First-principles data

With transition-state theory with Eckart tunneling on PW6B95-D3(BJ)//ωB97X-D3(BJ), we obtain for the oxidative addition reaction Pt(CH3)2 + SiHCl3 → PtH(SiCl3)(CH3)2 in the gas phase (remark: the same calculation in ωB97M-V missed its lab check on rates; in ωB97M-V at 300 °C it's limited by collisions, so only an upper bound; overstated, as the saddle lies below the reactants; may be far slower at low pressure) a log10 of the rate constant in cm³ molecule⁻¹ s⁻¹ (100 °C, high-pressure limit) of -9.6, a log10 of the rate constant in cm³ molecule⁻¹ s⁻¹ (200 °C, high-pressure limit) of -9.6, a log10 of the rate constant in cm³ molecule⁻¹ s⁻¹ (300 °C, high-pressure limit) of -9.5 and a log10 of the rate constant in cm³ molecule⁻¹ s⁻¹ (400 °C, high-pressure limit) of -9.5.